- amorphous HfO2 with 6.7×10¹⁴ OH/cm², reaction O-H* + HfCl4 → O-HfCl3* + HCl at a full inhibitor layer of butanethiol (bound by BuSH + OH* → C4H9S* + H2O; 3.3 per nm²), 1.19 nm² periodic slab, gas held at 10 Pa: transition-state theory on optB88-vdW//r2SCAN+rVV10 (remark: not checked against measurements; from a constrained structure, not a true saddle; one patch of a glass that a learned potential made; with estimated vibrations) log10 of the net rate per site in s⁻¹ at 150 °C, for this reaction in the absence of competing ones 4.0, log10 of the net rate per site in s⁻¹ at 250 °C, for this reaction in the absence of competing ones 4.1, log10 of the net rate per site in s⁻¹ at 350 °C, for this reaction in the absence of competing ones 4.0
- amorphous SiO2 with 4.1×10¹⁴ OH/cm², reaction O-[C5H15N2Si]* + Ru(EtCp)2 → O-Ru(EtCp)* + [C5H15N2Si]EtCp (Ru(EtCp)2 = bis(ethylcyclopentadienyl)ruthenium) at a full inhibitor layer of tris(dimethylamino)(methyl)silane (bound by SiMe(NMe2)3 + H* → SiC5H15N2* + C2H7N; 1.4 per nm²), 1.45 nm² periodic slab, gas held at 10 Pa: transition-state theory on ωB97M-V//r2SCAN+rVV10 (remark: not checked against measurements; from a constrained structure, not a true saddle; one patch of a glass that a learned potential made; the final products' energy is unknown; the slab has a lower form; with estimated vibrations) log10 of the net rate per site in s⁻¹ at 150 °C, for this reaction in the absence of competing ones -52.7, log10 of the net rate per site in s⁻¹ at 250 °C, for this reaction in the absence of competing ones -43.2, log10 of the net rate per site in s⁻¹ at 350 °C, for this reaction in the absence of competing ones -36.8
- bare Cu(111), reaction HfCp(NMe2)3 → Hf(C5H5)(NMe2)2* + NMe2* (HfCp(NMe2)3 = (cyclopentadienyl)tris(dimethylamido)hafnium) at a full inhibitor layer of 1-octanethiol (bound by OctSH → C8H17S* + ½ H2; 6.1 per nm²), less one molecule per cell,, 1.48 nm² cell, gas at 10 Pa: transition-state theory on optB88-vdW//r2SCAN+rVV10 (remark: not checked against measurements; a lower path may exist; a surface atom is drawn up, over an unknown barrier; an inhibitor lifts off the surface, over an unknown barrier; from a constrained structure, not a true saddle; includes a rearrangement of the surface; the final products' energy is unknown; the inhibitors move aside, over an unknown barrier; with estimated vibrations) log10 of the net rate per site in s⁻¹ at 150 °C, for this reaction in the absence of competing ones -78.5, log10 of the net rate per site in s⁻¹ at 250 °C, for this reaction in the absence of competing ones -64.5, log10 of the net rate per site in s⁻¹ at 350 °C, for this reaction in the absence of competing ones -55.1
- bare Mo(110) surface, reaction iPrOH → OiPr* + H* (by O-H scission; iPrOH = isopropanol), 1.12 nm² periodic slab, gas held at 10 Pa: transition-state theory on rev-vdW-DF2//r2SCAN+rVV10 (remark: this method missed its lab check on sticking probabilities) log10 of the net rate per site in s⁻¹ at 150 °C, for this reaction in the absence of competing ones 4.5, log10 of the net rate per site in s⁻¹ at 250 °C, for this reaction in the absence of competing ones 4.5, log10 of the net rate per site in s⁻¹ at 350 °C, for this reaction in the absence of competing ones 4.4, log10 of the net rate per site in s⁻¹ at 450 °C, for this reaction in the absence of competing ones 4.4
- a-Si3N4 with 4.3 NH2/nm² and 4.3 NH/nm², reaction MeSH → SMe* + H* (by S-H scission, opening one of the surface's Si-N bonds; MeSH = methanethiol), 1.16 nm² periodic slab, gas held at 10 Pa: transition-state theory on r2SCAN+rVV10 (remark: this method missed its lab check on sticking probabilities; its edge-sharing tetrahedra may be unusually reactive; one patch of a glass that a learned potential made; the product can fall back, so it assumes a further step that takes 1 s; the slab has a lower form; with estimated vibrations) log10 of the net rate per site in s⁻¹ at 150 °C, for this reaction in the absence of competing ones -6.3, log10 of the net rate per site in s⁻¹ at 250 °C, for this reaction in the absence of competing ones -7.4, log10 of the net rate per site in s⁻¹ at 350 °C, for this reaction in the absence of competing ones -8.2, log10 of the net rate per site in s⁻¹ at 450 °C, for this reaction in the absence of competing ones -8.7
- hydroxylated m-ZrO2(-111) surface (4.5 bridging OH/nm²), reaction O-H* + HfCl4 → O-HfCl3* + HCl at a full inhibitor layer of butylphosphonic acid (bound by BuPO3H2 + OH* → PC4H10O3* + H2O; 4.5 per nm²), 1.33 nm² periodic slab, gas held at 10 Pa: transition-state theory on HSE06-D3(BJ)//r2SCAN+rVV10 (remark: not checked against measurements; from a constrained structure, not a true saddle; the final products' energy is unknown; the reference layer relaxed to a lower form; with estimated vibrations) log10 of the net rate per site in s⁻¹ at 150 °C, for this reaction in the absence of competing ones -43.8, log10 of the net rate per site in s⁻¹ at 250 °C, for this reaction in the absence of competing ones -33.1, log10 of the net rate per site in s⁻¹ at 350 °C, for this reaction in the absence of competing ones -27.3
- wurtzite CoO(0001) with 5.7 bridging OH per nm² (a model of cobalt's native oxide), reaction [C5H7O2]* + Ru(tmm)(CO)3 → [C5H7O2]Ru(tmm)(CO)2* + CO (Ru(tmm)(CO)3 = tricarbonyl(trimethylenemethane)ruthenium) at a full inhibitor layer of acetylacetone (enol) (bound by Hacac + OH* → C5H7O2* + H2O; 2.8 per nm²), less one molecule per cell,, 1.40 nm² cell, gas at 10 Pa: transition-state theory on HSE06-D3(BJ)//r2SCAN+rVV10 (remark: not checked against measurements; a higher saddle may lie on the way; other bonds change too; with estimated vibrations) log10 of the net rate per site in s⁻¹ at 150 °C, for this reaction in the absence of competing ones -25.7, log10 of the net rate per site in s⁻¹ at 250 °C, for this reaction in the absence of competing ones -21.0, log10 of the net rate per site in s⁻¹ at 350 °C, for this reaction in the absence of competing ones -17.8
- amorphous Al2O3 with 7.2×10¹⁴ OH/cm², reaction O-[C2H5]* + MoCl5 → O-MoCl4* + [C2H5]Cl at a full inhibitor layer of iodoethane (bound by EtI + H* → C2H5* + HI; 4.5 per nm²), less one molecule per cell,, 1.11 nm² periodic slab, gas held at 10 Pa: transition-state theory on r2SCAN+rVV10 (remark: not checked against measurements; one patch of a glass that a learned potential made; the slab has a lower form; with estimated vibrations) log10 of the net rate per site in s⁻¹ at 250 °C, for this reaction in the absence of competing ones -4.8, log10 of the net rate per site in s⁻¹ at 400 °C, for this reaction in the absence of competing ones -3.9, log10 of the net rate per site in s⁻¹ at 550 °C, for this reaction in the absence of competing ones -3.3
- amorphous WO3 with 4.1 OH per nm² (a model of tungsten's native oxide), reaction C3H9OSi* + H* → C3H10OSi at a full inhibitor layer of (dimethylamino)trimethylsilane (bound by SiMe3(NMe2) + H* → SiC3H9* + C2H7N; 2.7 per nm²), 1.46 nm² cell: transition-state theory on optB88-vdW//r2SCAN+rVV10 (remark: r2SCAN+rVV10 missed its lab check on layers' densities and losses; no saddle was found; one patch of a glass that a learned potential made; the loss may only thin the layer) log10 of the net rate per site in s⁻¹ at 150 °C, for this reaction in the absence of competing ones -12.2, log10 of the net rate per site in s⁻¹ at 250 °C, for this reaction in the absence of competing ones -6.2, log10 of the net rate per site in s⁻¹ at 350 °C, for this reaction in the absence of competing ones -2.1, log10 of the net rate per site in s⁻¹ at 450 °C, for this reaction in the absence of competing ones 0.8
- bare W(110), reaction SiPh(OMe)3 → SiPh(OMe)2* + OMe* (SiPh(OMe)3 = trimethoxy(phenyl)silane), 1.13 nm² cell, gas at 10 Pa: transition-state theory on optB88-vdW//r2SCAN+rVV10 (remark: r2SCAN+rVV10 missed its lab check on sticking probabilities; crowded by its periodic images; the product can fall back, so it assumes a further step that takes 1 s) log10 of the net rate per site in s⁻¹ at 150 °C, for this reaction in the absence of competing ones 2.2, log10 of the net rate per site in s⁻¹ at 250 °C, for this reaction in the absence of competing ones 1.7, log10 of the net rate per site in s⁻¹ at 350 °C, for this reaction in the absence of competing ones 1.3, log10 of the net rate per site in s⁻¹ at 450 °C, for this reaction in the absence of competing ones 1.1
- bare TiN(100), reaction [C6H6N]* + WCl5 → Cl* + [C6H6N]WCl4 at a full inhibitor layer of aniline (bound by aniline → C6H6N* + ½ H2; 4.5 per nm²), 1.78 nm² cell, gas at 10 Pa: transition-state theory on optB88-vdW//r2SCAN+rVV10 (remark: not checked against measurements; an inhibitor lifts off the surface, over an unknown barrier; from a constrained structure, not a true saddle; in the adsorbed product the ligand only bridges to the surface; its electronic state is in doubt; the adsorbed precursor is ionized, so this holds only at about one per cell; the separated products may be too high; with estimated vibrations) log10 of the net rate per site in s⁻¹ at 250 °C, for this reaction in the absence of competing ones 4.1, log10 of the net rate per site in s⁻¹ at 400 °C, for this reaction in the absence of competing ones 4.0, log10 of the net rate per site in s⁻¹ at 550 °C, for this reaction in the absence of competing ones 4.0
- bare Ru(0001) surface, reaction [C11H19O2]* + Hf(NMe2)4 → NMe2* + [C11H19O2]Hf(NMe2)3* (Hf(NMe2)4 = tetrakis(dimethylamido)hafnium) at a full inhibitor layer of 2,2,6,6-tetramethyl-3,5-heptanedione (enol) (bound by Hthd → C11H19O2* + ½ H2; 1.9 per nm²), 1.57 nm² periodic slab, gas held at 10 Pa: transition-state theory on rev-vdW-DF2//r2SCAN+rVV10 (remark: not checked against measurements; from a constrained structure, not a true saddle; the final products' energy is unknown; with estimated vibrations) log10 of the net rate per site in s⁻¹ at 150 °C, for this reaction in the absence of competing ones -41.4, log10 of the net rate per site in s⁻¹ at 250 °C, for this reaction in the absence of competing ones -34.7, log10 of the net rate per site in s⁻¹ at 350 °C, for this reaction in the absence of competing ones -30.2
- amorphous Si2N2O (1.7 NH2/nm², 3.4 OH/nm², 3.4 NH/nm²), reaction O-[C3H9Si]* + MoCl5 → O-MoCl4* + [C3H9Si]Cl at a full inhibitor layer of (dimethylamino)trimethylsilane (bound by SiMe3(NMe2) + H* → SiC3H9* + C2H7N; 2.5 per nm²), 1.18 nm² periodic slab, gas held at 10 Pa: transition-state theory on rev-vdW-DF2//r2SCAN+rVV10 (remark: not checked against measurements; from a constrained structure, not a true saddle; its edge-sharing tetrahedra may be unusually reactive; one patch of a glass that a learned potential made; the slab has a lower form; with estimated vibrations) log10 of the net rate per site in s⁻¹ at 250 °C, for this reaction in the absence of competing ones -17.9, log10 of the net rate per site in s⁻¹ at 400 °C, for this reaction in the absence of competing ones -14.6, log10 of the net rate per site in s⁻¹ at 550 °C, for this reaction in the absence of competing ones -12.5
- bare Ge(100), with buckled dimers (p(2×2)), reaction SiCl4 → SiCl3* + Cl*, 1.28 nm² cell, gas at 10 Pa: transition-state theory on r2SCAN+rVV10 (remark: this method missed its lab check on sticking probabilities; a lower path may exist; the product can fall back, so it assumes a further step that takes 1 s; with estimated vibrations) log10 of the net rate per site in s⁻¹ at 150 °C, for this reaction in the absence of competing ones -0.1, log10 of the net rate per site in s⁻¹ at 250 °C, for this reaction in the absence of competing ones 0.2, log10 of the net rate per site in s⁻¹ at 350 °C, for this reaction in the absence of competing ones 0.4, log10 of the net rate per site in s⁻¹ at 450 °C, for this reaction in the absence of competing ones -0.4
- amorphous TiO2 with 4.1×10¹⁴ OH/cm², reaction O-[C4H12NSi]* + MoO2Cl2 → O-MoOCl2(O[C4H12NSi])* at a full inhibitor layer of bis(dimethylamino)dimethylsilane (bound by SiMe2(NMe2)2 + H* → SiC4H12N* + C2H7N; 2.0 per nm²), less one molecule per cell,, 1.46 nm² periodic slab, gas held at 10 Pa: transition-state theory on optB88-vdW//r2SCAN+rVV10 (remark: not checked against measurements; one patch of a glass that a learned potential made; the product can fall back, so it assumes a further step that takes 1 s; with estimated vibrations) log10 of the net rate per site in s⁻¹ at 250 °C, for this reaction in the absence of competing ones -3.3, log10 of the net rate per site in s⁻¹ at 400 °C, for this reaction in the absence of competing ones -5.8, log10 of the net rate per site in s⁻¹ at 550 °C, for this reaction in the absence of competing ones -7.4
- hydroxylated wurtzite ZnO(0001), with 5.6 bridging OH per nm², reaction SiMe3(NMe2) → SiMe3* + NMe2* (SiMe3(NMe2) = (dimethylamino)trimethylsilane), 1.08 nm² cell, gas at 10 Pa: transition-state theory on r2SCAN+rVV10 (remark: this method missed its lab check on sticking probabilities; includes a rearrangement of the surface; other bonds change too; the polar slab has an unscreened field; the product can fall back, so it assumes a further step that takes 1 s; the saddle may be that of another motion) log10 of the net rate per site in s⁻¹ at 150 °C, for this reaction in the absence of competing ones 0.8, log10 of the net rate per site in s⁻¹ at 250 °C, for this reaction in the absence of competing ones 0.0, log10 of the net rate per site in s⁻¹ at 350 °C, for this reaction in the absence of competing ones -0.9, log10 of the net rate per site in s⁻¹ at 450 °C, for this reaction in the absence of competing ones -2.8